First-principles data

crystal & system & theory & remark & log10 θ$_{mol}$,eq (fractional, non-reactive) at 250 °C \\
\hline
amorphous HfO$_2$ with 6.7 OH/nm² & trimethylgallium adsorbed on a full inhibitor layer of butanethiol (bound by BuSH + OH* → C4H9S* + H2O; 3.3 per nm²), less one molecule per cell,, 1.19 nm² cell, gas at 10 Pa & transition-state theory on optB88-vdW//r²SCAN+rVV10 & not checked against measurements; one patch of a glass that a learned potential made; with estimated vibrations & -5.2 \\
clean TiN (100) facet & tricarbonyl(trimethylenemethane)ruthenium adsorbed on a full inhibitor layer of pentanenitrile (bound by BuCN → C5H8N* + ½ H2; 2.8 per nm²), 1.78 nm² cell, gas at 10 Pa & transition-state theory on optB88-vdW//r²SCAN+rVV10 & not checked against measurements; its electronic state is in doubt; with estimated vibrations & -5.4 \\
bare W(110) & HfCl4 adsorbed on a full inhibitor layer of butanethiol (bound by BuSH → C4H9S* + ½ H2; 6.1 per nm²), 1.48 nm² cell, gas at 10 Pa & transition-state theory on r²SCAN+rVV10 & not checked against measurements; with estimated vibrations & -10.5 \\